Computed values

When a P-for-As substitution in CuAu-ordered Ga0.5Al0.5As (space group P-4m2) (1 out of 16) is calculated with GGA-PBEsol, the substitution energy E_sub is -0.19 eV. We ran GGA-PBEsol on the (001) surface plane of CrB-type NbB (slab thickness = 6.3 Å) and found that its average distance from each atom to its closest neighbor is 2.041 angstrom, its extent of the slab's atomic coordinates along the surface normal is 4.604 angstrom and its minimum nearest-neighbour distance is 1.770 angstrom. We ran GGA-PBEsol on K6NbSbSe8 (space group R3) and found that its mean atomic volume is 31.4 A^3/atom. When the (100) surface plane of MgSiO3 (space group C2/m) (slab thickness = 5.2 Å) is calculated with rigid-ion Morse (force field), the surface energy σ is 1.17 J m-2.